Compound & System & Method & Remark & Energy of the transition state less that on the clean surface, both relative to the gas [eV] \\
\hline
reaction Ru(dmbd)(CO)3* + O* → Ru(CH3C(CH)C(CH2)CH3)(CO)3* + OH* on Ru(0001) precovered with 7.5 O per nm² & 1.59 nm² cell, dmbd: 2,3-dimethylbutadiene & RPBE//rev-vdW-DF2 & the clean surface's cell may differ in width & 1.77 \\